Computed values

| Formula | Symmetry | System | measured | Theory | Remark | Result |
|---|---|---|---|---|---|---|
| vanadium(III) oxychloride (VOCl) | Pmmn | 2D sheet, 2 layers | - | PBE+D3(BJ) | - | mean nearest-neighbor separation 2.081 Å; height difference Δz between the highest and lowest atoms 13.06 Å; average interlayer distance d 7.863 Å |
| cubic perovskite CsCdF3 | Pm-3m | Ba substituting for Cs, 1 in 8 | - | PBE+D3(BJ) | doubtful | net μ_spin per cell 0.007 Bohr magnetons; highest spin moment of any atom 0.000 Bohr magnetons |
| AlNbTe4 | - | sheet | - | PBEsol | - | lattice parameter along the a axis 3.561 Å; cell parameter along the b axis 6.864 Å; mean nearest-neighbor separation 2.761 Å; height difference Δz between the highest and lowest atoms 3.519 Å; mean nearest-neighbour (NN) distance of niobium for a coordination number of 6 2.784 Å |
| In₂TeSe | P4/mmm | neutral interstitial Se (Seᵢ), 32-atom cell, from the pure elements | - | PBEsol | doubtful: it includes the strain energy of another functional's geometry | formation energy E_f 0.41 eV |
| NbTaC₂ (11-20) | P-6m2 | 7.4 Å film | - | PBEsol | - | mean nearest-neighbor separation 2.072 Å; film thickness (nucleus to nucleus) 5.977 Å; shortest interatomic contact 2.013 Å |
| α-Si3N4 | P31c | S substituting for N (site 4 of 4), 1 in 16 | - | LDA | doubtful: it includes the strain energy of another functional's geometry | energy of substitution 5.10 eV |
| GeSi₃O₈ | Cmmm | substitutional Ag impurity at the Si site (Ag_Si) (site 1 of 2), 1 in 12 | - | HSE06@PBE | - | calculated largest Eg near the Fermi energy 3.156 eV; calculated ε(lowest unoccupied) − ε(highest occupied) 1.686 eV; net μ_spin per cell 1 Bohr magnetons; highest spin moment of any atom 0.397 Bohr magnetons |
| Ge₄Si | C2/m | neutral interstitial Si (Siᵢ), 30-atom cell, Si-rich | - | r2SCAN | doubtful: it includes the strain energy of another functional's geometry | formation energy E_f 3.70 eV |
| GaIn₃Te₄ | I422 | - | - | PBE | - | cell volume per atom 32.0 Å³/atom |
| GaInAs₂ | P3m1 | substitutional Pb impurity at the Ga site (Pb_Ga), 1 in 9 | - | HSE06 | - | net μ_spin per cell 1 Bohr magnetons; highest spin moment of any atom 0.044 Bohr magnetons |
| BiSb₃ | Fm-3m | - | - | PBEsol | - | shear modulus (VRH average) 26.23 GPa; Young's modulus (Voigt–Reuss–Hill average) 69.59 GPa; ν (Hill average) 0.327; longitudinal sound velocity vl (polycrystalline) 3.403 km/s; isotropic aggregate VS 1.727 km/s; Debye temperature ΘD from the average sound velocity 191.8 K |
| GeSnSSe | R3m | neutral Sn vacancy (V_Sn), 28-atom cell, from the pure elements | - | r2SCAN | doubtful: it relaxed to a cell whose proportions differ from the given one's by over 8% | formation energy E_f 0.67 eV |
| ZrHfC₂ | R-3m | neutral Hf vacancy (V_Hf), 32-atom cell, from the pure elements | - | PET-OMat-S (machine-learned potential) | - | formation energy E_f 9.35 eV |
| NiAs-type nickel(II) sulfide (10-10) | - | 6.0 Å film | - | PBE | - | mean nearest-neighbor separation 2.311 Å; film thickness (nucleus to nucleus) 4.751 Å; shortest interatomic contact 2.294 Å |
| BaSrSbVO₆ | F-43m | - | - | PBE+U | doubtful | DOS within ~0.4 eV of EF 0.322 states/eV per atom; spin polarization around the Fermi energy 100 % |
| AlGaB₂N₄ (010) | Cm | 5.7 Å film | - | HSE06@PBE | - | calculated energy band gap 3.74 eV |
| Pt₅S₂Se₈ | P-3m1 | substitutional Sb impurity at the Se site (Sb_Se) (site 2 of 4), 12.5% Sb | - | PBE+D3(BJ) | - | lattice parameter along the a axis 3.747 Å; lattice parameter c 24.06 Å; average bond length at the dopant site (3 nearest neighbors) 2.634 Å; per-atom volume change ΔV/V0 1.589 % |
| 2H-SiGe (10-10) | - | 6.8 Å film, hydrogen-capped | Si0.5Ge0.5 (alloy, amorphous): optical gap 1.43 eV (film, hydrogenated a-Si,Ge:H, about 50 at.% Ge, magnetron sputtered, Tauc plot) | PBEsol | - | calculated energy band gap 0.97 eV |
| Al₅P₂As₃ | R3m | substitutional Pb impurity at the Al site (Pb_Al) (site 3 of 5), 1 in 15 | - | r2SCAN+D3(BJ) | doubtful: it includes the strain energy of another functional's geometry | energy of substitution 2.50 eV |
| Al3GaN4 | P-43m | - | - | r2SCAN | - | isotropic aggregate VS 5.556 km/s; Debye temperature ΘD from the average sound velocity 834.3 K |
| BiIn₂Au₃ (010) | C2/m | 8.1 Å film | - | PBEsol+D3(BJ) | doubtful: it includes the strain energy of another functional's geometry | surface energy 0.89 J m⁻² |
| IrCoGeSi | P21 | (001) surface, 14.3 Å film | - | r2SCAN | - | calculated energy band gap 0.00 eV |
| GaIn₄P₂As₃ (100) | Imm2 | 8.5 Å film | - | r2SCAN | doubtful: it includes the strain energy of another functional's geometry | surface energy 0.63 J m⁻² |
| Ga4AlP5 | R3m | - | - | PET-OMat-S (machine-learned potential) | - | cell volume per atom 20.9 Å³/atom |